DFT results

When the conversion of adsorbed HCOOH to adsorbed COOH plus adsorbed hydrogen on Ru(0001) covered beforehand by 1.3 hfac per nm² (1.59 nm² cell, hfac: hexafluoroacetylacetonate) is calculated with harmonic transition-state theory on RPBE//rev-vdW-DF2, the 300 °C reverse rate constant per site at unit coverages, log10(k/s⁻¹) is 4.4.